Computed values

When MgRh6Si4 in P-6m2, hexagonal is calculated with DFT-LDA, the DOS within ~0.4 eV of EF is 0.389 states/eV per atom. We ran GGA-PBEsol on the (001) facet of GeSc2 in P4/nmm, tetragonal (slab thickness = 14.8 Å) and found that its γ_surf is 1.0 J m⁻². We ran GAM on the (001) facet of InLaZn2 in Pmma, orthorhombic (slab thickness = 7.7 Å) and found that its vacuum work function is 3.4 eV. When a (11-20) film of GdCuO2 (about 7 Å thick (on the ordered crystal's own axes)) is calculated with r²SCAN, the largest on-site spin moment is 6.895 μB. We ran HSE on the (010) facet of LaO2 in C2/m, monoclinic (slab thickness = 10.2 Å) and found that its γ_surf is 1.0 J m⁻². When the (110) surface of TiAgAl2 in P4mm (4.2 Å film) is calculated with r²SCAN, the DOS within ~0.2 eV of EF is 0.911 states/eV per atom. We ran r²SCAN on the (0001) facet of Au2Sb2Sn in R-3m, rhombohedral (slab thickness = 8.0 Å) and found that its DOS within ~0.2 eV of EF is 0.906 states/eV per atom. We ran r²SCAN on IrMgZn in Imma, orthorhombic and found that its a is 4.907 Å, its unit-cell edge length b is 5.528 Å and its c-axis length is 6.918 Å.